{"compound": "GaAl3As3Sb", "space_group": "No. 8", "system": "(010) surface, slab thickness = 8.1 Å", "method": "DFT-LDA", "electron affinity χ [eV]": 4.44}
{"compound": "Li2TaNbO6", "space_group": "No. 146", "system": "neutral Nb antisite on the Ta site, 40-atom supercell", "method": "WC", "computed largest energy gap near the Fermi level [eV]": 3.413, "computed ε(lowest unoccupied) − ε(highest occupied) [eV]": 3.413}
{"compound": "antifluorite Li2Te", "space_group": "No. 225", "system": "(111) surface, slab thickness = 3.7 Å", "method": "DFT (PBEsol)", "ionisation energy [eV]": 4.75}
{"compound": "Ge2SSe", "space_group": "No. 31", "system": "+2.4% biaxial strain in the (010) plane, indexed on the ordered cell", "method": "rev-vdW-DF2", "cell parameter a [Å]": 3.877, "lattice parameter b [Å]": 10.65, "c-axis lattice parameter [Å]": 4.458}
{"compound": "Si4C3Ge", "space_group": "P-4m2", "system": "neutral C-on-Si antisite (next to 2 C), 32-atom cell", "method": "DFT (PBEsol)", "N(E) within ~0.4 eV of EF [states/eV per atom]": 0.143}
{"compound": "TaNb2C3", "space_group": "No. 164", "system": "(10-10) surface, slab thickness = 11.0 Å", "method": "PET-MAD-S 1.6 (machine-learned potential)", "γ_surf [J m⁻²]": 3.49}
{"compound": "SnSi3", "space_group": "P3m1", "method": "DFT (PBEsol)", "remark": "doubtful: it includes the strain energy of another functional's geometry", "mixing energy relative to Si and Sn in the P63/mmc structure [meV atom⁻¹]": 131.1}
{"compound": "NbWSSe3", "space_group": "No. 156", "method": "r2SCAN+rVV10", "N(E) within ~0.4 eV of EF [states/eV per atom]": 0.394}
{"compound": "MgCdZnO3", "space_group": "Cm", "method": "DFT (PBEsol)", "remark": "doubtful", "orientationally averaged effective hole mass (harmonic average) [mₑ]": 0.562}
{"compound": "YAl2InN4", "space_group": "No. 47", "method": "DFT (PBEsol)", "remark": "doubtful", "electron band mass [mₑ]": 0.16}
{"compound": "SrPb2Ti3O9", "space_group": "No. 99", "system": "vanadium substitutional on Ti (site 1 of 3), doped with 16.7% vanadium", "method": "PBEsol+U", "total spin moment per cell [μ_B]": 1, "highest spin moment of any atom [μ_B]": 0.948}
{"compound": "HfSi3O8", "space_group": "No. 71", "method": "DFT (PBEsol)", "remark": "doubtful: the cell and its end members may not have kept one structure", "alloy formation enthalpy from the P42/mnm parent compounds HfO2 and SiO2 [meV atom⁻¹]": 163.5}
{"compound": "CoAl5", "space_group": "No. 10", "system": "(001) surface, slab thickness = 6.5 Å", "method": "DFT (r2SCAN)", "N(E) within ~0.2 eV of EF [states/eV per atom]": 0.568}
{"compound": "theta-Al2O3", "lab value": "Al2O3 (α, R-3c): band gap = 8.7 eV (single crystal)", "method": "PBE+D3", "computed direct gap Eg,dir [eV]": 4.766}
{"compound": "Ni3Al5", "space_group": "No. 12", "system": "neutral vacancy on the Al sublattice (next to 6 Al and 6 Ni), aluminum-rich, 32 atoms/cell", "method": "DFT-LDA", "remark": "doubtful: it includes the strain energy of another functional's geometry", "E_form [eV]": 1.02}
{"compound": "ScIn2AlN4", "space_group": "No. 8", "system": "(010) surface, slab thickness = 8.5 Å", "method": "hybrid DFT (HSE06)", "ionisation energy [eV]": 5.46}
{"compound": "K4SnTe4", "space_group": "No. 215", "system": "neutral vacancy on the Sn sublattice, 36-atom supercell", "method": "HSE06+D3(BJ)", "computed largest energy gap near the Fermi level [eV]": 0.998, "computed ε(lowest unoccupied) − ε(highest occupied) [eV]": 0.714, "total spin moment per cell [μ_B]": 4, "highest spin moment of any atom [μ_B]": 0.439}
{"compound": "CoNiB2", "space_group": "No. 38", "system": "(110) surface, slab thickness = 4.1 Å", "method": "DFT (PBEsol)", "average nearest-neighbor distance [Å]": 1.886, "slab thickness between the outermost nuclei [Å]": 2.931, "smallest interatomic separation [Å]": 1.768}
{"compound": "Cu6SeS5", "space_group": "No. 156", "system": "neutral vacancy on the S sublattice (site 2 of 5), 36-site supercell, all Δμ = 0 relative to the elemental phases", "method": "PET-MAD-S 1.6 (machine-learned potential)", "E_form [eV]": 1.64}
{"compound": "TiGaSb", "space_group": "Fdd2", "system": "(100) surface, 5.3 Å film", "method": "rev-vdW-DF2", "N(E) within ~0.2 eV of EF [states/eV per atom]": 0.814}
{"compound": "HfSnGe2Si4O16", "space_group": "C2", "method": "DFT (PBE)", "average nearest-neighbor distance around Sn (CN = 4) [Å]": 1.950, "average nearest-neighbor distance around Hf (CN = 4) [Å]": 1.952}
{"compound": "Bi2Se3", "space_group": "Pnma", "system": "(010) surface, 6.2 Å film", "method": "HSE06@PBE", "electron affinity χ [eV]": 3.61}
{"compound": "Sn2Si2S2TeSe5", "system": "sheet", "method": "DFT (PBE)", "remark": "doubtful: it includes the strain energy of another functional's geometry", "ΔEf [eV atom⁻¹]": -0.25}
{"compound": "ScS", "space_group": "No. 71", "method": "revPBE", "N(E) within ~0.4 eV of EF [states/eV per atom]": 0.512}
{"compound": "γ-InSe", "space_group": "R3m", "system": "sheet, 3 layers", "method": "PBE+D3(BJ)", "cleaving energy [J m⁻²]": 0.32}
{"compound": "GeSiN2O", "space_group": "No. 4", "system": "(001) surface, slab thickness = 14.4 Å", "method": "WC", "ionisation energy [eV]": 6.43}
{"compound": "TiGe2", "system": "film, in (001) orientation,, thickness ≈ 11 Å, Nb substituted for the outermost Ti", "method": "DFT (PBE)", "N(E) within ~0.2 eV of EF [states/eV per atom]": 0.833}
{"compound": "Sr2ZnWO6", "space_group": "No. 14", "system": "(010) surface, slab thickness = 11.2 Å", "method": "DFT (r2SCAN)", "ionisation energy [eV]": 6.27}
{"compound": "Ge3Si3N8", "space_group": "No. 146", "system": "neutral vacancy on the Ge sublattice, 28-atom supercell", "method": "DFT (PBE)", "total spin moment per cell [μ_B]": 4, "highest spin moment of any atom [μ_B]": 0.508}
{"compound": "ZrTiSe4", "space_group": "No. 10", "system": "2D slab, thickness of 2 layers", "method": "PBE+D3(BJ)", "DOS at the Fermi level [states/eV per atom]": 0.154}
{"compound": "In2Sc2GaAlN6", "space_group": "No. 8", "method": "SevenNet-l3i5 (machine-learned potential)", "Voigt–Reuss–Hill shear modulus [GPa]": 51.56, "isotropic Young's modulus in the Voigt–Reuss–Hill (VRH) scheme [GPa]": 137.8, "highest Γ-point phonon frequency of the simulation cell [cm-1]": 682.1, "alloy formation enthalpy from the Cm parent compounds In2Ga3AlN6 and In2Sc3AlN6 [meV atom⁻¹]": 2.599}
{"compound": "CoWP", "space_group": "No. 62", "system": "(100) surface, slab thickness = 8.7 Å", "method": "DFT (PBE)", "average nearest-neighbor distance [Å]": 2.272, "slab thickness between the outermost nuclei [Å]": 8.437, "smallest interatomic separation [Å]": 2.159}